{"compound": "trigonal Zr3Co2In3", "space_group": "P31m, No. 157", "system": "neutral N(i) center, 24-atom supercell", "method": "GAM", "density of states within about 0.4 eV of the Fermi level [states/eV per atom]": 0.673}
{"compound": "YSc4", "space_group": "I4/mmm", "system": "neutral Y vacancy, 25-atom cell", "method": "r2SCAN", "density of states within about 0.4 eV of the Fermi level [states/eV per atom]": 1.794}
{"compound": "rhombohedral La8As4PSe3", "space_group": "R-3m, No. 166", "system": "Y(La) center (next to 3 As and 3 Se), sublattice concentration 1/16", "method": "optB88-vdW", "density of states within about 0.4 eV of the Fermi level [states/eV per atom]": 0.379}
{"compound": "rhombohedral SrPd2Bi", "space_group": "R-3m, No. 166", "method": "r²SCAN+SOC", "remark": "doubtful", "density of states within about 0.4 eV of the Fermi level [states/eV per atom]": 0.460}
{"compound": "trigonal Sr3Mg2Au4Ga2", "space_group": "P-3m1, No. 164", "method": "r2SCAN", "density of states within about 0.4 eV of the Fermi level [states/eV per atom]": 0.487}
{"compound": "SrTiPt2Al", "space_group": "I-4m2", "system": "Hg substituting for Al, 1 in 5", "method": "r2SCAN", "density of states within about 0.4 eV of the Fermi level [states/eV per atom]": 0.849}
{"compound": "cubic Ba2TiRuO6", "space_group": "Fm-3m, No. 225", "method": "PBEsol", "remark": "doubtful: two programs disagree under PBEsol", "density of states within about 0.4 eV of the Fermi level [states/eV per atom]": 0.309, "largest spin moment on one atom [μB]": 1.136}
{"compound": "trigonal Hf4ZrSe5Te5", "space_group": "P3m1, No. 156", "method": "optB86b-vdW", "density of states within about 0.4 eV of the Fermi level [states/eV per atom]": 0.257}
{"compound": "CrB-type manganese monoboride", "method": "TM", "density of states within about 0.4 eV of the Fermi level [states/eV per atom]": 0.489, "spin polarisation near the Fermi level [%]": 14.57, "largest spin moment on one atom [μB]": 1.946}
{"compound": "rhombohedral Zr2TiVN4", "space_group": "R3m, No. 160", "system": "Cr(V) center, sublattice concentration 1/4", "method": "PBEsol", "remark": "doubtful: the cells may differ in a second way, such as a distortion that only some of them made, so their differences needn't come from the stated change", "density of states within about 0.4 eV of the Fermi level [states/eV per atom]": 0.446}
{"compound": "tetragonal ZrCuGaGe", "space_group": "P4/nmm, No. 129", "system": "neutral Cu(Zr) center, 32-atom supercell", "method": "PBEsol", "density of states within about 0.4 eV of the Fermi level [states/eV per atom]": 0.465}
{"compound": "trigonal Ge2Si5C5", "space_group": "P3m1, No. 156", "system": "Sn(Si) center (site 3 of 5), sublattice concentration 1/20", "method": "HSE06", "density of states within about 0.4 eV of the Fermi level [states/eV per atom]": 0.088}
{"compound": "trigonal ZrNbCGe", "space_group": "P-3m1, No. 164", "system": "neutral Nb(Ge) center, 32-atom supercell", "method": "HSE06", "density of states within about 0.4 eV of the Fermi level [states/eV per atom]": 0.354}
{"compound": "trigonal La3NiIn5", "space_group": "P31m, No. 157", "method": "PBEsol", "density of states within about 0.4 eV of the Fermi level [states/eV per atom]": 0.604}
{"compound": "CoB", "space_group": "Cmcm", "method": "HISS", "density of states within about 0.4 eV of the Fermi level [states/eV per atom]": 0.152}
{"compound": "rhombohedral MgFeSn2O6", "space_group": "R3, No. 146", "method": "PBEsol", "density of states within about 0.4 eV of the Fermi level [states/eV per atom]": 0.364, "spin polarisation near the Fermi level [%]": -94.62, "largest spin moment on one atom [μB]": 3.502}
{"compound": "rhombohedral NbW3S8", "space_group": "R-3m, No. 166", "method": "rev-vdW-DF2", "density of states within about 0.4 eV of the Fermi level [states/eV per atom]": 0.390}
{"compound": "TiTa2Mo", "space_group": "Immm", "system": "W substituting for Ta, 1 in 18", "method": "SOGGA11", "density of states within about 0.4 eV of the Fermi level [states/eV per atom]": 1.141}
{"compound": "trigonal Hf2TiCN2", "space_group": "P-3m1, No. 164", "system": "Nb(Hf) center, sublattice concentration 1/8", "method": "r2SCAN", "density of states within about 0.4 eV of the Fermi level [states/eV per atom]": 0.338}
{"compound": "delafossite PdCoO2", "space_group": "R-3m", "system": "Rh substituting for Pd, 1 in 7", "method": "LDA+U", "density of states within about 0.4 eV of the Fermi level [states/eV per atom]": 0.259}
{"compound": "tetragonal LaRuCoB2", "space_group": "I-4m2, No. 119", "system": "neutral Co(Ru) center, 25-atom supercell", "method": "PBEsol", "density of states within about 0.4 eV of the Fermi level [states/eV per atom]": 0.435}
{"compound": "cubic Y2AuZn", "space_group": "Fm-3m, No. 225", "system": "neutral Zn(Au) center, 32-atom supercell", "method": "r2SCAN", "density of states within about 0.4 eV of the Fermi level [states/eV per atom]": 0.631}
{"compound": "rhombohedral Ca2SnBiO6", "space_group": "R3, No. 146", "system": "neutral Bi(Ca) center (site 1 of 2), 30-atom supercell", "method": "r²SCAN+SOC", "density of states within about 0.4 eV of the Fermi level [states/eV per atom]": 0.087}
{"compound": "monoclinic ZrTiSe4", "space_group": "P2/m, No. 10", "system": "As(Se) center (next to 1 Ti and 2 Zr), sublattice concentration 1/16", "method": "HLE17", "density of states within about 0.4 eV of the Fermi level [states/eV per atom]": 0.254}
{"compound": "Ru2ZnAl3", "space_group": "P4/mmm", "system": "Mg substituting for Zn, 1 in 4", "method": "r²SCAN+SOC", "density of states within about 0.4 eV of the Fermi level [states/eV per atom]": 0.301}
{"compound": "trigonal HfIr3B4", "space_group": "P-3, No. 147", "method": "r2SCAN", "density of states within about 0.4 eV of the Fermi level [states/eV per atom]": 0.244}
{"compound": "Cu2PSe4", "space_group": "I-42m", "method": "PBEsol+D3(BJ)", "density of states within about 0.4 eV of the Fermi level [states/eV per atom]": 0.647}
{"compound": "AuSn3Sb2", "space_group": "I4/mmm", "system": "In substituting for Sn (next to 4 Au and 2 Sb), 1 in 15", "method": "optB88-vdW", "density of states within about 0.4 eV of the Fermi level [states/eV per atom]": 0.476}
{"compound": "tetragonal MgLa14Bi", "space_group": "P4/mmm, No. 123", "system": "neutral V(La) center (site 5 of 5), 32-atom supercell", "method": "PBEsol", "density of states within about 0.4 eV of the Fermi level [states/eV per atom]": 1.388}
{"compound": "orthorhombic TaTi3Co12", "space_group": "Immm, No. 71", "method": "PBEsol", "density of states within about 0.4 eV of the Fermi level [states/eV per atom]": 1.282, "spin polarisation near the Fermi level [%]": -40.27, "shear modulus (Hill average) [GPa]": 88.00, "Young's modulus (Hill average) [GPa]": 232.2, "highest zone-centre vibration of the computed cell [cm⁻¹]": 283.8, "largest spin moment on one atom [μB]": 1.212}
{"compound": "trigonal Hf6NO", "space_group": "P-31c, No. 163", "method": "BLYP", "density of states within about 0.4 eV of the Fermi level [states/eV per atom]": 0.580}
{"compound": "rhombohedral Co3Cu4", "space_group": "R3m, No. 160", "system": "Au(Cu) center (site 3 of 4), Au doping level: 25%", "method": "r2SCAN", "density of states within about 0.4 eV of the Fermi level [states/eV per atom]": 0.577, "spin polarisation near the Fermi level [%]": -53.32, "net spin moment of the cell [μB]": 5.449, "largest spin moment on one atom [μB]": 1.934}